Compound	Space group	Case	Functional	Remark	Result
tungsten hemiboride (W2B)	I4/mcm	-	r²SCAN+SOC	-	average DOS within approximately ±0.2 eV of the Fermi level 0.521 states/eV per atom
TiVW2 intermetallic	P4/mmm	-	HSE12	-	average DOS within approximately ±0.2 eV of the Fermi level 0.903 states/eV per atom; mean magnitude of the group velocity on the Fermi surface 5.500 10⁵ m/s
titanium monosilicide (TiSi)	P4/mmm	keeping the TiAl lattice	r²SCAN	doubtful	average DOS within approximately ±0.2 eV of the Fermi level 0.500 states/eV per atom
AsGa2InN2	P3m1	+3.6% biaxial strain in (10-10), no Poisson relaxation	PBEsol	-	average DOS within approximately ±0.2 eV of the Fermi level 0.120 states/eV per atom; strain energy 30.45 meV per atom; average of the two in-plane principal stresses (tension taken as positive) 7.692 GPa
VSe2	P63mc	on the lattice of VS2	LDA	-	average DOS within approximately ±0.2 eV of the Fermi level 0.777 states/eV per atom
ScRhGe	P-62m	on the lattice of ScCuGe	PBEsol	-	average DOS within approximately ±0.2 eV of the Fermi level 0.410 states/eV per atom
Ba2CuIn intermetallic	Fm-3m	-	r²SCAN	-	average DOS within approximately ±0.2 eV of the Fermi level 0.896 states/eV per atom; mean magnitude of the group velocity on the Fermi surface 3.805 10⁵ m/s
ScPdCuGe2 (scandium palladium copper germanide)	I-4m2	biaxial ε_∥ = -2.4%, (001) plane	HSE06	-	average DOS within approximately ±0.2 eV of the Fermi level 0.292 states/eV per atom; strain energy 8.144 meV per atom; average of the two in-plane principal stresses (tension taken as positive) -3.761 GPa
Mn2AlGe (manganese aluminum germanide)	I4mm	keeping the Mn2GaGe lattice	HSE12s	doubtful: it relaxed to a cell whose proportions differ from the given one's by over 8%	average DOS within approximately ±0.2 eV of the Fermi level 0.363 states/eV per atom; mean magnitude of the group velocity on the Fermi surface 3.890 10⁵ m/s
YNi2In4 intermetallic	I4/mmm	-	AM05	-	average DOS within approximately ±0.2 eV of the Fermi level 0.637 states/eV per atom
GeMn2Se4	Cmmm	-	PBEsol	not the ground state	average DOS within approximately ±0.2 eV of the Fermi level 0.448 states/eV per atom; arithmetic mean of the Voigt and Reuss shear moduli 32.07 GPa; modulus of elasticity (Hill average) 80.41 GPa; largest local spin magnetic moment μ_spin 3.865 μB; polycrystalline Poisson's ratio ν (Hill average) 0.254; aggregate compressional wave velocity V_P 4.052 km/s
ordered TaW0.5Mo0.5N2	Amm2	-	LAK	-	average DOS within approximately ±0.2 eV of the Fermi level 0.389 states/eV per atom